First-principles data

Formula & Symmetry & System & Theory & Near-Fermi-level density of states (DOS, window half-width ≈ 0.4 eV) [states/eV per atom] \\
\hline
monoclinic Ca6Mg5Al & C2/m & Zn at the Mg position (site 1 of 3), 1 out of 10 & DFT (PBEsol) & 0.742 \\
monoclinic Zr5TaN6 & Pm & - & r2SCAN meta-GGA & 0.308 \\